DFT results

r2SCAN predicts that Sr₃In₁₁ (Immm) has a resistivity rise at 300 K of 0.34 % per K, a resistivity at 77 K of 8.4 μΩ cm, a resistivity of 8nm wire along best of three axes at 300 K of 56 μΩ cm, a current weighted mean free path at 300 K of 6.2 nm, a Drude lifetime at 300 K of 7.0 fs and an electronic thermal conductivity by Wiedemann Franz at 300 K of 20 W/(m K).

PBEsol + spin-orbit coupling predicts that NiAs-type PtSb has a resistivity rise at 300 K of 0.34 % per K, a resistivity at 77 K of 4.3 μΩ cm, a resistivity of 8nm wire along best of three axes at 300 K of 32 μΩ cm, a current weighted mean free path at 300 K of 6.3 nm, a Drude lifetime at 300 K of 6.8 fs and an electronic thermal conductivity by Wiedemann Franz at 300 K of 37 W/(m K).

PBEsol + spin-orbit coupling predicts that Ta (Im-3m) has a resistivity rise at 300 K of 0.35 % per K, a resistivity at 77 K of 2.5 μΩ cm, a resistivity of 8nm wire along best of three axes at 300 K of 19 μΩ cm, a current weighted mean free path at 300 K of 3.5 nm, a Drude lifetime at 300 K of 4.7 fs and an electronic thermal conductivity by Wiedemann Franz at 300 K of 56 W/(m K).

r2SCAN gives L12 ScPd₃ (Pm-3m) a resistivity rise at 300 K of 0.36 % per K, a resistivity at 77 K of 1.9 μΩ cm, a resistivity of 8nm wire along best of three axes at 300 K of 21 μΩ cm, a current weighted mean free path at 300 K of 16 nm, a Drude lifetime at 300 K of 18 fs and an electronic thermal conductivity by Wiedemann Franz at 300 K of 66 W/(m K).

PBEsol + spin-orbit coupling predicts that Ba₂TaO₄ (I4/mmm) has a resistivity rise at 300 K of 0.42 % per K, a resistivity at 77 K of 4.1 μΩ cm, a resistivity of 8nm wire along best of three axes at 300 K of 48 μΩ cm, a current weighted mean free path at 300 K of 6.9 nm, a Drude lifetime at 300 K of 13 fs and an electronic thermal conductivity by Wiedemann Franz at 300 K of 20 W/(m K).

r2SCAN gives eta-TiNi₃ a resistivity rise at 300 K of 0.39 % per K, a resistivity at 77 K of 2.4 μΩ cm, a resistivity of 8nm wire along best of three axes at 300 K of 63 μΩ cm, a current weighted mean free path at 300 K of 32 nm, a Drude lifetime at 300 K of 54 fs and an electronic thermal conductivity by Wiedemann Franz at 300 K of 31 W/(m K).

r2SCAN gives LiRuSn₄ (I4/mcm) a resistivity rise at 300 K of 0.35 % per K, a resistivity at 77 K of 6.8 μΩ cm, a resistivity of 8nm wire along best of three axes at 300 K of 29 μΩ cm, a current weighted mean free path at 300 K of 6.0 nm, a Drude lifetime at 300 K of 9.4 fs and an electronic thermal conductivity by Wiedemann Franz at 300 K of 19 W/(m K).

r2SCAN predicts that PrPt3B (P4mm) has a resistivity rise at 300 K of 0.38 % per K, a resistivity at 77 K of 1.4 μΩ cm, a resistivity of 8nm wire along best of three axes at 300 K of 37 μΩ cm, a current weighted mean free path at 300 K of 38 nm, a Drude lifetime at 300 K of 42 fs and an electronic thermal conductivity by Wiedemann Franz at 300 K of 89 W/(m K).